Simulation summary

With MACE-MPA-0 (machine-learned potential), we obtain for Mg4SnSiO8 (space group I-4, No. 82) a lowest optical phonon at the zone centre (negative if imaginary) of 103.9 cm⁻¹.